[rev-vdW-DF2//r²SCAN+rVV10] (111)-oriented SrF2 surface, reaction Sr* + 2 F* + 2 Hacac(g) → Sr vacancy + Sr(acac)2(g) + 2 HF(g) at a top Sr atom (originally bonded to 7 F), surface unit cell of 1.29 nm² (remark: r2SCAN+rVV10 missed its lab check on which materials etch): energy change of the overall reaction per etched atom = 5.40 eV